Within MACE-MPA-0+D3(BJ) (machine-learned potential), Ga<sub>3</sub>Hf<sub>2</sub>Ir<sub>3</sub>Mg<sub>3</sub>Ti (space group Imm2) is found to have a cell volume per atom of 15.5 Å³/atom.

PdPtSi (space group F-43m) was studied in LAK, where its cell volume per atom equals 16.0 Å³/atom.

IrO<sub>4</sub>Ta (space group I4<sub>1</sub>md) was studied in DFT-r2SCAN, where its cell volume per atom equals 11.4 Å³/atom.

Within BEEF-vdW, GaO<sub>2</sub>SY (space group P4mm) is found to have a cell volume per atom of 16.0 Å³/atom.

Within DFT-PBEsol, HfMoPtTi (space group P4mm) is found to have a cell volume per atom of 16.5 Å³/atom.

Ca<sub>6</sub>O<sub>2</sub>Se<sub>3</sub> (space group C2/m) (biaxially strained by +0.5% in the (001) plane) was studied in DFT-r2SCAN, where its cell volume per atom equals 22.9 Å³/atom.

Within MACE-MPA-0+D3(BJ) (machine-learned potential), Br<sub>6</sub>CdIrRb (space group P312) is found to have a cell volume per atom of 34.6 Å³/atom.

Within DFT-PBEsol, CdKLiSe<sub>2</sub> (space group P3m1) is found to have a cell volume per atom of 25.6 Å³/atom.